T′-La2CuO4 [No. 139], (110)-plane biaxial strain: +3%, cell clamped out of plane by PET-MAD-S 1.6 (machine-learned potential) => lowest optical-branch frequency at the BZ center (negative for an imaginary mode) 95.48 cm-1
Ta4Pd5Au [No. 65] by hybrid DFT (HSE06) => lowest optical-branch frequency at the BZ center (negative for an imaginary mode) 74.50 cm-1
LaTlO3 [P63/mmc] by r2SCAN+D3(BJ) => lowest optical-branch frequency at the BZ center (negative for an imaginary mode) -39.96 cm-1, average high-frequency dielectric constant 4.891, isotropically averaged refractive index n(λ → ∞) 2.212, refractive index difference ne − no 0.001
ZrHfMo [I4mm] by MACE-MPA-0 (machine-learned potential) => lowest optical-branch frequency at the BZ center (negative for an imaginary mode) 92.07 cm-1